First-principles data

According to r2SCAN meta-GGA, an In atom (bonded to 5 O; to 6 O without the defect; 2.55 Å from the defect) at an O vacancy holding one H (charge -1; as H on metal; the missing O was bonded to 2 In, 1 Ga and 1 Zn; nearest metals Zn at 1.8 Å, Ga at 1.9 Å, In at 2.0 Å, In at 2.6 Å and In at 3.8 Å) in low-density amorphous structure of InGaZnO4 at 5.24 grams per cubic centimetre (remark: such values missed their lab check, which had only other elements; a learned potential made the glass; it may ionize in a larger cell; metals trap two of the electrons, and in HSE06 such forms are almost never as stable as charge +1) has a C_Q(¹¹⁵In) of -242 MHz and an asymmetry parameter η of the electric field gradient tensor of 0.46.